Simulation summary

isolated slab with 6 metal-atom layers built from bulk antipolar Pbca Hf0.5Zr0.5O2 in the (100) orientation, indexed on a 10.0 × 5.2 × 5.1 Å cell, Hf and Zr in alternate planes, with 2 HCl taken up on each face per 27 Å² cell by r2SCAN+rVV10 (remark: not checked against measurements) => effective coordination number in cation layer 1 (counted from the surface, mean of both faces) 6.7, effective coordination number in cation layer 2 (counted from the surface, mean of both faces) 6.8, effective coordination number in cation layer 3 (counted from the surface, mean of both faces) 6.9